Al4SbN3 (P21, #4)
functional: HSE06
enthalpy of formation: -0.82 eV/atom

ZrTi2O (Imma, #74)
functional: MS0
remark: doubtful: the cells may differ in a second way, such as a distortion that only some of them made, so their differences needn't come from the stated change
enthalpy of formation: -1.51 eV/atom

AgFe2IO6 (R3, #146)
functional: PBEsol
enthalpy of formation: -0.75 eV/atom

CdIn2SnO6 (R3)
functional: MS1
remark: doubtful: it includes the strain energy of another functional's geometry
enthalpy of formation: -1.56 eV/atom